Computed values

Within r2SCANh, LiBaP7 (space group P213) is found to have a formation energy of -0.53 eV per atom.